Crystal & Space group & Functional & Result \\
\hline
CsTlIn$_2$Te$_4$ & I422, No. 97 & r²SCAN+rVV10 & formation energy -0.68 eV atom⁻¹ \\
Ru2Br5Cl13 & P1 & r²SCAN+rVV10 & mass per unit volume 2.74 g/cm³; E$_{hull}$ (compound itself excluded from the hull) 33 meV atom⁻¹; cohesive energy 2.32 eV atom⁻¹ \\
Ca$_2$BeF$_6$ & C2, No. 5 & HSE06 & calculated minimum direct band gap 9.83 eV; mass per unit volume 3.00 g/cm³ \\
KNaBe2F6 & C2/c & r²SCAN & volume per atom 12.2 Å^3/atom \\